Calculated properties

According to PBEsol, TaNb2AlB8 (space group P6/mmm) has a ΔEf of -0.6 eV atom⁻¹.

At the LDA level, YHfN2 (space group R-3m) shows a ΔEf of -2.2 eV atom⁻¹.

At the LDA level, Sr3OSe2 (space group P-3m1) shows a ΔEf of -2.3 eV atom⁻¹.

According to r2SCAN, CaCo2BP (space group I4mm) has a ΔEf of -0.6 eV atom⁻¹.

According to rSCAN, BaSrZr2O6 (space group Imm2) (remark: doubtful: it includes the strain energy of another functional's geometry) has a ΔEf of -3.6 eV atom⁻¹.

According to optB88-vdW, Pt4Se7S (space group P3m1) (remark: doubtful: it includes the strain energy of another functional's geometry) has a ΔEf of -0.4 eV atom⁻¹.

At the PBEsol level, Ga3GeCN3 (space group Pm) shows a ΔEf of -0.3 eV atom⁻¹.

According to rMS-RPBEl, Ta3N (space group P-6m2) has a ΔEf of -0.3 eV atom⁻¹.

According to rev-vdW-DF2, SiSe2 (space group I4/mcm) has a ΔEf of -0.4 eV atom⁻¹. When SiSe2 (phase not stated) is measured, the formation enthalpy is -177.6 kJ/mol (single crystal, 298.15 K, fluorine combustion calorimetry).

At the PBEsol level, YSc2Rh3Ni3In3 (space group Imm2) shows a ΔEf of -0.6 eV atom⁻¹.

At the PBEsol level, Al2GeO5 (space group Cmcm) shows a ΔEf of -2.6 eV atom⁻¹.

At the HSE06+D3(BJ) level, HfSnPtSe6 (space group R3) shows a ΔEf of -0.7 eV atom⁻¹.

At the r2SCAN+D3(BJ) level, AgAlGeSeS3 (space group P1) (remark: doubtful: it includes the strain energy of another functional's geometry) shows a ΔEf of -0.7 eV atom⁻¹.

According to PBEsol+D3, Ag2CdSiSeTe3 (space group Cm) has a ΔEf of -0.1 eV atom⁻¹.

At the revTPSS level, RbAg3Mg4Sb4 (space group I4mm) (remark: doubtful: it includes the strain energy of another functional's geometry) shows a ΔEf of -0.2 eV atom⁻¹.

At the rSCAN level, KCd2BO3BrCl (space group R3) (remark: doubtful: it includes the strain energy of another functional's geometry) shows a ΔEf of -1.8 eV atom⁻¹.

According to rSCAN, SnHfO3 (space group R3m) (started as R3c) has a ΔEf of -2.7 eV atom⁻¹.

According to r2SCAN, Ba2As (space group Fm-3m) has a ΔEf of -1.1 eV atom⁻¹.

According to PBEsol, Ba2Sr2SSe3 (space group Pmmm) has a ΔEf of -2.1 eV atom⁻¹.

According to r2SCAN, Sc3S2 (space group R-3m) has a ΔEf of -1.7 eV atom⁻¹.

At the PBEsol level, Cs2Ag2SiC3 (space group Pmm2) shows a ΔEf of 0.6 eV atom⁻¹.

At the PBEsol level, Sc2NiAg (space group P4/mmm) shows a ΔEf of -0.4 eV atom⁻¹.

At the r2SCAN+rVV10 level, MgNi2AuN (space group P4/mmm) shows a ΔEf of -0.3 eV atom⁻¹.

According to r2SCAN, BaPdHgGa (space group R3m) has a ΔEf of -0.5 eV atom⁻¹.